NiAsO3 (P1), (2-12) surface / HSE06, as a correction to r2SCAN+U (remark: from the mean of two faces 1.0 eV apart) / electron affinity by HSE06: 3.39 eV / ionisation energy by HSE06: 7.56 eV
Fe3Ni13 (P-6m2) / r2SCAN / bulk modulus: 211 GPa
wolframite InTaO$_4$, neutral missing O atom (V$_{\mathrm{O}}$), O-rich / r2SCAN+rVV10 / formation energy: 5.25 eV
NaNd(SO4)2 (P-1) / HSE06 (remark: 4f levels left out) / theoretical least direct gap: 7.64 eV
MgNi$_2$Sb (Fm$\bar{3}$m) / LDA / bulk modulus: 140 GPa
Ag$_{16}$Cu$_8$AuP$_7$Se$_{32}$ (P1) / r2SCAN / formation energy: -0.14 eV/atom
NbSbO$_4$ (P$\bar{1}$) / G0W0 from r2SCAN, before the exciton / theoretical band gap by G0W0, before the exciton: 4.00 eV
InSbS$_4$ (P2/m) / optB86b-vdW / formation energy: -0.30 eV/atom
KYSiS$_4$ (P2$_1$) / r2SCAN / depth of the self-trapped hole's level: 1.69 eV / hole self-trapping energy: 0.42 eV
Mg$_2$Cd$_3$In$_6$ (P$\bar{1}$), interstitial F (F$_{\mathrm{i}}$) / r2SCAN / volume that one added F atom takes up: 12.9 Å³ / change of the cell's net moment with one F atom added: 0.00 μB
Ba$_3$Sr$_4$O$_7$ (Immm), missing O atom (V$_{\mathrm{O}}$) / the study of a defect in DD-RSH-CAM (with r2SCAN's lattice and size correction) / defect's deepest level by DD-RSH-CAM, from the nearer band edge: 2.08 eV / anion vacancy's donor level below the conduction-band bottom, by DD-RSH-CAM: 0.60 eV
Li$_5$AlSi$_2$O$_8$ (C2) / HSE06 / theoretical least direct gap: 6.67 eV
KSbO$_2$ (C2/c) / HSE06 / theoretical band gap: 2.91 eV
ScNb2O6 (P21/c) / r2SCAN / formation energy: -3.12 eV/atom
CuSn$_2$Sb$_3$ (Cc), (11$\bar{1}$) surface plane / r2SCAN / surface energy: 0.50 J/m2
CdSb$_2$ (I4$_1$22), (321) surface plane / r2SCAN+rVV10 (remark: may be polar) / surface energy: 0.56 J/m2